A nanosheet of 3R-MoSSe (R3m) (3 layers) was studied in PBE+D3(BJ) (remark: doubtful), where its conduction-band effective mass equals 0.56 m_e.